{"compound": "GeSiO4", "space_group": "Ima2", "method": "r2SCAN", "ΔH_f [eV/atom]": -2.4}
{"compound": "A15 SnV3", "method": "LDA", "remark": "doubtful: it includes the strain energy of another functional's geometry", "ΔH_f [eV/atom]": -0.1, "expt.": "formation enthalpy -66.9 kJ/mol (cubic, 298 K)"}
{"compound": "monoclinic As2In5P3", "space_group": "Cm", "method": "LDA", "remark": "doubtful: it includes the strain energy of another functional's geometry", "ΔH_f [eV/atom]": -0.2}
{"compound": "SrHg2", "space_group": "P6/mmm", "method": "PBEsol", "ΔH_f [eV/atom]": -0.6}
{"compound": "tetragonal B2CoPd", "space_group": "I-4m2", "method": "PBE", "ΔH_f [eV/atom]": -0.2}
{"compound": "Re2S3Se", "space_group": "P3m1", "method": "r²SCAN+rVV10", "ΔH_f [eV/atom]": -0.3}
{"compound": "rhombohedral Al7As3P4", "space_group": "R3m", "system": "R3m-type order, 14% pairs of dissimilar atoms", "method": "PET-OMAD-S (machine-learned potential)", "ΔH_f [eV/atom]": -0.5}
{"compound": "Cs2HgTe", "space_group": "Fm-3m", "method": "vdW-DF-C09", "ΔH_f [eV/atom]": -0.9}
{"compound": "orthorhombic GeO8SiSn2", "space_group": "Pmmn", "method": "PBEsol", "ΔH_f [eV/atom]": -2.0}
{"compound": "cubic SbTi3", "space_group": "Pm-3n", "method": "PBE", "ΔH_f [eV/atom]": -0.4}
{"compound": "trigonal C2Hf3Sn", "space_group": "P-3m1", "method": "PBEsol", "ΔH_f [eV/atom]": 0.2}
{"compound": "monoclinic HfO5W", "space_group": "C2/m", "system": "Cm-type order, 86% pairs of dissimilar atoms", "method": "PBE", "remark": "doubtful: it includes the strain energy of another functional's geometry", "ΔH_f [eV/atom]": -2.7}
{"compound": "orthorhombic Au2CuInSn4", "space_group": "Pmn21", "method": "rSCAN", "remark": "doubtful: it includes the strain energy of another functional's geometry", "ΔH_f [eV/atom]": 0.0}
{"compound": "rhombohedral C2GePb", "space_group": "R3m", "method": "PBE", "ΔH_f [eV/atom]": 0.9}
{"compound": "PdAu2In3", "space_group": "P3m1", "method": "PBE", "remark": "doubtful: it includes the strain energy of another functional's geometry", "ΔH_f [eV/atom]": -0.1}
{"compound": "cubic GaSr3", "space_group": "Fm-3m", "method": "PBEsol", "ΔH_f [eV/atom]": 0.0}